{"formula": "YNiGa2", "sg": "Cmcm", "xc": "r²SCAN", "modulus of rigidity (G) [GPa]": 56, "modulus of elasticity in tension [GPa]": 141}
{"formula": "MoRu7", "sg": "P-6m2, hexagonal", "xc": "r²SCAN", "modulus of rigidity (G) [GPa]": 196, "modulus of elasticity in tension [GPa]": 490}
{"formula": "Ru3AuAl4", "sg": "Pmmm, orthorhombic", "xc": "r²SCAN", "modulus of rigidity (G) [GPa]": 118, "modulus of elasticity in tension [GPa]": 297}
{"formula": "LaEuMg4", "sg": "F-43m, cubic", "xc": "r2SCAN+rVV10", "modulus of rigidity (G) [GPa]": 21, "modulus of elasticity in tension [GPa]": 51}
{"formula": "Sc4TeSe3", "sg": "Pmmm", "xc": "r²SCAN", "modulus of rigidity (G) [GPa]": 41, "modulus of elasticity in tension [GPa]": 105}
{"formula": "BaPdS2", "sg": "Cmcm", "xc": "r²SCAN", "modulus of rigidity (G) [GPa]": 19, "modulus of elasticity in tension [GPa]": 50}
{"formula": "PdSnF6", "sg": "R-3, rhombohedral", "xc": "r2SCAN+rVV10", "modulus of rigidity (G) [GPa]": 22, "modulus of elasticity in tension [GPa]": 55}
{"formula": "CuAl3As2Se2", "sg": "P-4m2, tetragonal", "xc": "r²SCAN", "modulus of rigidity (G) [GPa]": 37, "modulus of elasticity in tension [GPa]": 95}